DFT results

According to ωB97M-V//ωB97X-D3(BJ), the gas-phase ion-pair formation e⁻ + SiH3(nPr) → SiH3⁻ + nPr⁺ (rearranged) + e⁻ (remark: not checked against measurements) has a thermochemical threshold energy at 0 K of 9.28 eV.

At the B2GP-PLYP-D3(BJ)//ωB97X-D3(BJ) level, the gas-phase dissociative ionization e⁻ + MoCpH2 → MoCpH + H⁺ + 2 e⁻ (remark: not checked against measurements; a ground state's spin is unsure) shows a thermochemical threshold energy at 0 K of 16.22 eV.